G-praseodymium pyrosilicate by r2SCAN (remark: 4f levels left out) -> convex hull distance ΔE_hull 0.0 meV atom⁻¹, ρ_calc 4.83 g/cm3 [experiment: density = 4.86 g/cm³ (type G (pseudo-orthorhombic, P21/n), powder, 293 K, pycnometer)]
Al1 B2 Co5 Ta2 (P4/mbm, tetragonal) by r2SCAN -> electric field gradient Vzz at Ta 17.7 ×10²¹ V/m², Ta-site field-gradient asymmetry parameter 0.32, absolute value of the nuclear quadrupole coupling constant of tantalum 1357 MHz, maximum tantalum nuclear quadrupole resonance (NQR) frequency 288 MHz, electric field gradient Vzz at Al 0.46 ×10²¹ V/m², Al-site field-gradient asymmetry parameter 0.00